{"formula": "ordered NaGaSi₀.₅Ge₁.₅O₆", "sg": "P1", "xc": "HSE06@PBE", "calculated band gap [eV]": 5.01}
{"formula": "CuPt-ordered InGaSb2", "sg": "R3m", "case": "(11-20) surface, 11.4 Å film", "xc": "DFT (PBE)", "ionization potential (IP) [eV]": 4.52}
{"formula": "PbTi3O8", "sg": "Cmmm", "case": "neutral Ti vacancy (site 1 of 2), 24-atom cell", "xc": "DFT (PBEsol)", "mean outward NN displacement Δr around the defect [angstrom]": 0.226, "maximum host-atom displacement Δr_max [angstrom]": 0.372}
{"formula": "NbWMoS₆ (niobium tungsten molybdenum sulfide)", "sg": "Cm", "case": "two-dimensional structure, layer count 1", "xc": "DFT (PBEsol)", "remark": "doubtful: it includes the strain energy of another functional's geometry", "E_f [eV/atom]": -0.98}